DFT results

* clean Mo(110) surface, reaction ZnEt2 → C4H9Zn* + H* (by C-H scission; ZnEt2 = diethylzinc) at a full inhibitor layer of (dimethylamino)trimethylsilane (bound by SiMe3(NMe2) → SiC5H14N* + ½ H2; 2.0 per nm²), 1.54 nm² periodic slab, gas held at 10 Pa: transition-state theory on rev-vdW-DF2//r²SCAN+rVV10 (remark: not checked against measurements; an unconfirmed saddle; other bonds change too; the inhibitors move aside, over an unknown barrier; with estimated vibrations) log10 of the rate constant of the reverse reaction in s⁻¹ at 250 °C -6.4
* a-HfO2 (6.7 OH/nm²), reaction O-H* + HfCp(NMe2)3 → O-Hf(C5H5)(NMe2)2* + HNMe2 (HfCp(NMe2)3 = (cyclopentadienyl)tris(dimethylamido)hafnium) at a full inhibitor layer of aniline (bound by aniline + OH* → C6H6N* + H2O; 4.2 per nm²), 1.19 nm² periodic slab, gas held at 10 Pa: transition-state theory on ωB97M-V//r²SCAN+rVV10 (remark: not checked against measurements; a spectator ligand has slipped on or left its metal; a surface atom is drawn up, over an unknown barrier; an unconfirmed saddle; one patch of a glass that a learned potential made; with estimated vibrations) log10 of the rate constant of the reverse reaction in s⁻¹ at 250 °C 8.5
* clean Ru(0001) surface, reaction HfCp(NMe2)3 → C11H22HfN3* + H* (by C-H scission; HfCp(NMe2)3 = (cyclopentadienyl)tris(dimethylamido)hafnium) at a full inhibitor layer of ethanethiol (bound by EtSH → C2H5S* + ½ H2; 6.3 per nm²), less one molecule per cell,, 1.57 nm² periodic slab, gas held at 10 Pa: transition-state theory on optB88-vdW//r²SCAN+rVV10 (remark: not checked against measurements; an unconfirmed saddle; other bonds change too; the inhibitors move aside, over an unknown barrier; with estimated vibrations) log10 of the rate constant of the reverse reaction in s⁻¹ at 250 °C 7.5
* a-Al2O3 (7.2 OH/nm²), reaction O-H* + SiH3(nBu) → O-SiH2(nBu)* + H2 (SiH3(nBu) = butylsilane), 1.11 nm² periodic slab, gas held at 10 Pa: transition-state theory on HSE06-D3(BJ)//r²SCAN+rVV10 (remark: r2SCAN+rVV10 missed its lab check on sticking probabilities; a higher saddle may lie on the way; one patch of a glass that a learned potential made; the slab has a lower form) log10 of the rate constant of the reverse reaction in s⁻¹ at 250 °C -2.0, log10 of the fraction of impinging molecules that react at 250 °C -6.5
* amorphous Si3N4 at coverages of 4.3 NH2/nm² and 4.3 NH/nm² after conversion of one N-H* site to N-MoO2Br* by MoO2Br2 with release of HBr, reaction MoO2Br* + H2 → MoHO2* + HBr, 1.16 nm² periodic slab, gas held at 10 Pa: transition-state theory on rev-vdW-DF2//r²SCAN+rVV10 (remark: not checked against measurements; its edge-sharing tetrahedra may be unusually reactive; one patch of a glass that a learned potential made; the adsorbed by-product has given its proton to another atom; the precursor's own reaction is doubtful; the slab has a lower form) log10 of the rate constant of the reverse reaction in s⁻¹ at 250 °C 8.2, Arrhenius activation energy for desorption of the gaseous product at 250 °C 0.59 eV, log10(k_des/s⁻¹) of the gaseous product at 250 °C 9.8
* OH-covered Cu2O(100) (5.6 bridging OH per nm²), a model for native Cu oxide, reaction C6H11O* + H2O → C6H12O + OH* at a full inhibitor layer of 3-hexyne (bound by hexyne + H* → C6H11*; 2.8 per nm²), 1.43 nm² periodic slab, gas held at 10 Pa: transition-state theory on optB88-vdW//r²SCAN+rVV10 (remark: r2SCAN+rVV10 missed its lab check on layers' densities and losses; the reference surface relaxed to a lower form) log10 of the rate constant of the reverse reaction in s⁻¹ at 250 °C 11.2, log10 of the fraction of impinging molecules that react at 250 °C -8.4
* a-SiO2 with 4.1 F/nm², reaction F* + HfCp(NMe2)3 → NMe2* + Hf(C5H5)F(NMe2)2 (HfCp(NMe2)3 = (cyclopentadienyl)tris(dimethylamido)hafnium), 1.45 nm² periodic slab, gas held at 10 Pa: transition-state theory on r²SCAN+rVV10 (remark: this method missed its lab check on sticking probabilities; a higher saddle may lie on the way; a lower path may exist; one patch of a glass that a learned potential made; the slab has a lower form) log10 of the rate constant of the reverse reaction in s⁻¹ at 250 °C 6.5, log10 of the fraction of impinging molecules that react at 250 °C -1.2
* clean TiN (100) facet, reaction Ru(C6H6)(chd) → Ru(chd)* + C6H6* (and then C6H6 leaves to the gas; Ru(C6H6)(chd) = (benzene)(1,3-cyclohexadiene)ruthenium), 1.16 nm² periodic slab, gas held at 10 Pa: transition-state theory on rev-vdW-DF2//r²SCAN+rVV10 (remark: this method missed its lab check on sticking probabilities; a higher saddle may lie on the way) log10 of the rate constant of the reverse reaction in s⁻¹ at 250 °C 3.8, log10 of the fraction of impinging molecules that react at 250 °C 0.0
* clean W(110) surface, reaction [C4H10O3P]* + MoCl5 → Cl* + [C4H10O3P]MoCl4* at a full inhibitor layer of butylphosphonic acid (bound by BuPO3H2 → PC4H10O3* + ½ H2; 5.4 per nm²), less one molecule per cell,, 1.48 nm² periodic slab, gas held at 10 Pa: transition-state theory on r²SCAN+rVV10 (remark: not checked against measurements; from a constrained structure, not a true saddle; the reference layer relaxed to a lower form; the top may be a constrained point on the way into the layer; with estimated vibrations) log10 of the rate constant of the reverse reaction in s⁻¹ at 400 °C 6.7
* bare (001) face of TiSi2 in the C54 structure (Strukturbericht notation), reaction [C4H9O3P]H* + HfCl4 → [C4H9O3P]HfCl3* + HCl at a full inhibitor layer of butylphosphonic acid (bound by BuPO3H2 → PC4H10O3* + H*; 3.8 per nm²), 1.57 nm² periodic slab, gas held at 10 Pa: transition-state theory on rev-vdW-DF2//r²SCAN+rVV10 (remark: not checked against measurements; a chelated product may be lower; the slab has a lower form; with estimated vibrations) log10 of the rate constant of the reverse reaction in s⁻¹ at 250 °C 12.1
* a-Ta2O5 (4.7 OH/nm²), reaction [C2H3O2]* + MoO2Cl2 → Cl* + [C2H3O2]MoO2Cl* at a full inhibitor layer of acetic acid (bound by AcOH + OH* → C2H3O2* + H2O; 3.9 per nm²), 1.27 nm² periodic slab, gas held at 10 Pa: transition-state theory on optB88-vdW//r²SCAN+rVV10 (remark: not checked against measurements; a lower path may exist; from a constrained structure, not a true saddle; in the adsorbed product the ligand only bridges to the surface; one patch of a glass that a learned potential made; the reference layer relaxed to a lower form; the slab has a lower form; the top may be a constrained point on the way into the layer; with estimated vibrations) log10 of the rate constant of the reverse reaction in s⁻¹ at 400 °C 12.0
* clean Cu(111) surface, reaction HfCp(NMe2)3 → C11H22HfN3* + H* (by C-H scission; HfCp(NMe2)3 = (cyclopentadienyl)tris(dimethylamido)hafnium), 0.88 nm² periodic slab, gas held at 10 Pa: transition-state theory on optB88-vdW//r²SCAN+rVV10 (remark: r2SCAN+rVV10 missed its lab check on sticking probabilities) log10 of the rate constant of the reverse reaction in s⁻¹ at 250 °C 11.2, log10 of the fraction of impinging molecules that react at 250 °C -0.8